Simulation summary

V7Al45 in C2/m
functional: r²SCAN
modulus of rigidity: 72 GPa
Young modulus: 176 GPa

SrAg₂Au₄ in I4/mmm
functional: r²SCAN
modulus of rigidity: 25 GPa
Young modulus: 68 GPa

Hf2ZrN4 in C2/m
functional: r²SCAN
modulus of rigidity: 124 GPa
Young modulus: 309 GPa

Ca₂MoO₄ in Pbca
functional: r²SCAN+U
modulus of rigidity: 58 GPa
Young modulus: 154 GPa

Sr4Nb5O15 in C2/c
functional: r²SCAN
modulus of rigidity: 91 GPa
Young modulus: 234 GPa

Ba₃Ti₃O₈ in Cmcm
functional: r²SCAN
modulus of rigidity: 64 GPa
Young modulus: 164 GPa

NaCaMgFeSi₄O₁₂ in C2
functional: r²SCAN+U
modulus of rigidity: 72 GPa
Young modulus: 179 GPa

TiP4O12 in Pbcn
functional: r²SCAN
modulus of rigidity: 20 GPa
Young modulus: 47 GPa